Compound, System, Theory, Remark, Principal ¹³⁹La hyperfine value (smallest in size) [MHz], Principal ¹³⁹La hyperfine value (middle in size) [MHz], Principal ¹³⁹La hyperfine value (largest in size) [MHz]
A-type La2O3, "Sr–Hf complex (Sr_La–Hf_La), charge +1, spin 1/2, about C1 symmetry, nucleus: La with 7 O at 2.34 to 2.77 Å, 2.67 Å from the atom with the most spin", HSE, "a lower, rearranged state exists; the isotropic part lacks core polarization", -10.9, -15.3, -15.7